First-principles data

compound & space group & case & functional & ionization potential [eV] \\
\hline
C$_{20}$H$_{28}$N$_8$Na$_2$NiO$_6$(012) surface & No. 2 & H (out of 3 H) termination above NH (out of CNH), C (out of C$_2$NH$_2$), CH, CNH$_2$ (out of C$_2$NH$_2$), OH, C (out of CNH), C$_2$O, 2 H (out of 3 H) and Na, from the bulk band edges & r2SCAN+rVV10 & 5.73 \\